When Ti2CoN2 [I4/mmm] is calculated with HSE06 (remark: doubtful), the net magnetization is 0.1 Bohr magnetons per atom.

We ran PBEsol on FeNi9Cu2 [P4/mmm] (+1.2% uniaxial strain along [001]) and found that its N(E) within ~0.4 eV of EF is 1.184 states/eV per atom, its spin polarisation of the electronic states near the Fermi level is -49.73 %, its maximum local spin moment is 2.721 μB, its E_strain is 0.707 meV per atom and its applied uniaxial stress (σ > 0 for tension) is 1.794 GPa.

We ran r2SCAN on LiLaSe2 [R-3m] and found that its Debye characteristic temperature from elastic data is 224.6 K.

We ran LDA+U on BaEuIrZn6 [P3m1] and found that its net magnetization is 0.8 Bohr magnetons per atom.

When AgLi2InF6 [R3] is calculated with SevenNet-0 (machine-learned potential), the K0 is 24 GPa.

When Ni3CuAl6 [P3m1] (+2.25% shear strain between [1-100] and [0001]) is calculated with LDA, the N(E) within ~0.2 eV of EF is 0.233 states/eV per atom.

When YScTl2Se4 [P2/m] is calculated with r2SCAN, the cell volume per atom is 28 Å³ per atom.

We ran PBEsol on Ni4InSn2Sb [I4/mmm] and found that its theoretical Eg is 0.0 eV.

We ran PBEsol on TaCo2 [Fd-3m] (at 3 GPa) and found that its N(E) within ~0.2 eV of EF is 1.393 states/eV per atom, its spin polarisation of the electronic states near the Fermi level is -14.82 % and its maximum local spin moment is 0.291 μB.

When MgCr2Cl6 [C2/m] is calculated with rVV10 (remark: without LO-TO splitting), the highest phonon wavenumber at q = 0 (without LO–TO splitting) is 328 1/cm.

We ran PBEsol on NbRu2In [Fm-3m] and found that its K0 is 235 GPa.

We ran r2SCAN+SOC on Sc3Ir2Mg3 [P-62m] and found that its cell volume per atom is 20 Å³ per atom.